We ran r²SCAN on HSE06 geometries on boron on the nitrogen site in boron nitride (F-43m) (charge +1, spin 1/2, about Cs symmetry, nucleus: B with 3 N at 1.52 to 1.54 Å and 1 B at 1.73 Å, 1.73 Å from the atom with the most spin) (remark: the ground state is unsure; in a test radical the isotropic part was over 25% off the all-electron value) and found that its ¹¹B Fermi contact term A_iso is 68.6 MHz and its ¹¹B anisotropic hyperfine constant b (A∥ = a + 2b) is 23.0 MHz.